With r2SCAN+SOC, we obtain for MgLaPt₄Al₂ in R3̄m, rhombohedral an average DOS within approximately ±0.4 eV of the Fermi level of 0.360 states/eV per atom. Calculations on an aluminum atom occupying a platinum lattice site (next to 3 Mg and 6 Sn) in MgPtSn in P6̄2m, hexagonal (1 in every 9 substituted) with M06-SX yield an average DOS within approximately ±0.4 eV of the Fermi level of 0.238 states/eV per atom.